DFT-r2SCAN gives YZnAl [P63/mmc, hexagonal] a DOS near EF (about ±0.4 eV) of 0.524 states/eV per atom.
BEEF-vdW gives CaIn2O4 [Fd-3m, cubic] a V/N of 14.9 Å³/atom.
DFT-r2SCAN predicts that SrMg2Hg2 [I4/mmm, tetragonal] (under biaxial strain of +2.4% in the (100) plane) (remark: doubtful: the k-mesh, or the interpolation on it, may be too coarse) has a perpendicular strain ε⊥ along the (100) normal of -5.180 %.
PET-OMat-S (machine-learned potential) gives BaRhPb3 [I4mm] (remark: without LO-TO splitting) a top zone-centre optical mode of 155 1/cm.